Calculated properties

| crystal | space group | functional | result |
|---|---|---|---|
| Ge1 Sc2 Zn16 | R3m, #160 | DFT-r2SCAN | absorption of a small sphere in water (400 to 700 nm) 8.4 μm²/μm³; absorption of a small sphere in water (700 to 1350 nm) 4.1 μm²/μm³ |
| As1 Sb3 Te3 | R3̄m, #166 | r²SCAN+rVV10 | mean Bader basin volume (Sb) 26.9 Å³; mean Bader basin volume (As) 25.8 Å³; mean Bader basin volume (Te) 35.8 Å³ |
| GdTiGe | I4/mmm | DFT-r2SCAN | reflectance (450 nm) 40 %; reflectance (550 nm) 48 %; reflectance (633 nm) 48 %; reflectance (650 nm) 49 % |
| Cs1 I4 Na2 Tl1 | P2/m, #10 | r²SCAN+rVV10 | electron density of states mass 0.76 m_e; effective density of conduction states at 300 K 1.6e+19 per cm³; distance to the next conduction band 0.45 eV; hole mass 1.4 m_e; hole density of states mass 3.4 m_e; effective density of valence states at 300 K 1.6e+20 per cm³ |
| LiErS2 | R-3m | DFT-r2SCAN | mean Bader charge (Li) 0.91 e; mean Bader charge (Er) 1.96 e; mean Bader charge (S) -1.44 e |
| Sc2CuAu | Fm-3m | DFT-r2SCAN | states at the Fermi level per eV per atom of its element (Sc 3d) 0.70; states at the Fermi level per eV per atom of its element (Cu 3d) 0.10; states at the Fermi level per eV per atom of its element (Au 5d) 0.082 |
| Nb6Mo2Ga | P-3m1 | DFT-r2SCAN | nearest neighbours (Nb–Mo) 2.76 Å; nearest neighbours (Nb–Ga) 2.77 Å; nearest neighbours (Nb–Nb) 2.77 Å |
| LaIn2Sb | P4/mmm | r²SCAN+rVV10 | elastic constant (C11) 82.6 GPa; elastic constant (C12) 51.3 GPa; elastic constant (C13) 43.0 GPa; elastic constant (C33) 75.7 GPa; elastic constant (C44) 32.1 GPa; elastic constant (C66) 29.4 GPa |